First-principles data

Task: estimate the r²SCAN result for Co2RuGaC (space group P4/mmm).
Answer: bulk modulus B 226 GPa

Q: What does r²SCAN give for Ga3Au4ScSr2 (space group P-4m2, tetragonal)?
A: The bulk modulus B is 76 GPa.